Task: estimate the GGA-PBEsol result for a neutral Ga vacancy (4-fold site) in YZn2Ga2 (P4/nmm) (30-atom cell).
Answer: density of states within about 0.4 eV of the Fermi level 0.319 states/eV per atom

Q: What does r²SCAN+SOC give for the (110) surface of CaPb (P4/mmm) (20.1 Å film) (remark: doubtful: it includes the strain energy of another functional's geometry)?
A: The surface energy is 0.48 J/m².

Task: estimate the rVV10 result for VSn₃S₃Se₅ (#6).
Answer: magnetic moment 0.06 μB per atom

Q: What does GGA-PBEsol give for a (101)-oriented film of Th₂Ge (approximately 12 Å thick, with Sn on the outermost Ge sites)?
A: The mean distance to the nearest neighbour is 3.068 Å, the height between the outermost atoms is 10.08 Å and the distance from a replaced site to the nearest atom of the rest of the film is 3.191 Å.

Task: estimate the MS0 result for wurtzite-stannite Ag₂HgGeS₄.
Answer: electron effective mass 0.12 electron masses

Q: What does r²SCAN+D3(BJ) give for a neutral Se vacancy (site 2 of 6) in In2Ga2Se3Te (Pm) (32-atom cell)?
A: The mean outward shift of the defect site's first shell of neighbours is -0.250 Å and the largest shift of a host atom is 0.382 Å.

Task: estimate the HSE result for AgBO₂ (0 0 1) (#15) (9.5 Å thick film).
Answer: electron affinity 3.79 eV

Task: estimate the GGA-PBEsol result for Sr₂LaLuF₁₀ (#5).
Answer: formation energy -4.03 eV per atom

Task: estimate the HISS result for Sc₄Co₂Cu (0001) (#166) (14.1 Å thick film).
Answer: density of states within about 0.2 eV of the Fermi level 0.547 states/eV per atom

Task: estimate the GGA-PBEsol result for the (11-20) surface of FePtPdNi (R3m) (4.0 Å film).
Answer: density of states within about 0.2 eV of the Fermi level 1.293 states/eV per atom, spin polarisation near the Fermi level -64.79 % and largest spin moment on one atom 3.039 μB

Q: What does rMS-RPBEl give for substitutional Ge on the Al site (Ge_Al) (10-fold site) in tau4-FeAl₃Si₂ (#60) (sublattice concentration 1/12) (remark: doubtful)?
A: The density of states within about 0.4 eV of the Fermi level is 0.260 states/eV per atom.

Task: estimate the r²SCAN+rVV10 result for YScInN₃ (1 0 0) (#129) (9.9 Å thick film).
Answer: theoretical smallest direct gap 0.787 eV

Task: estimate the PET-MAD-S 1.6 (machine-learned potential) result for substitutional S on the Se site (S_Se) in Y₃Sb₂Se (#164) (sublattice concentration 1/4).
Answer: substitution energy -0.23 eV

Task: estimate the PET-OMat-S (machine-learned potential) result for Be₂Ru (101̄0) (#194) (7.5 Å thick film).
Answer: surface energy 2.83 J/m²

Task: estimate the HISS result for Zr₂RuZn (1 1 0) (#123) (11.5 Å thick film).
Answer: theoretical band gap 0.00 eV

Task: estimate the HSE result for Mg substituting for Ga in InGa2As2Sb (I-4m2) (1 in 10) (remark: doubtful).
Answer: net spin moment of the cell 0.250 μB and largest spin moment on one atom 0.034 μB